CrScO4 (I41/amd), spin-unpolarized
functional: r²SCAN
DOS near EF (about ±0.4 eV): 0.772 states/eV per atom
energy difference ΔE relative to the ferromagnetically initialised solution: 388.8 meV per Cr atom

Ni3Pt2CoSi6 (P4mm), -1% [110] uniaxial strain
functional: r²SCAN
DOS near EF (about ±0.4 eV): 0.250 states/eV per atom
E(ε) − E(0): 1.170 meV/atom
σ (uniaxial, tension positive): -2.939 GPa

Ga4In2SeS5 (Cm), [010], [100] shear strain component = +5.4%
functional: evGW@r²SCAN
calculated energy gap: 2.47 eV

palmierite-type V2Sr3O8, +0.75% [1-100] uniaxial strain
functional: r²SCAN
mean lateral strain ε_lat: -0.194 %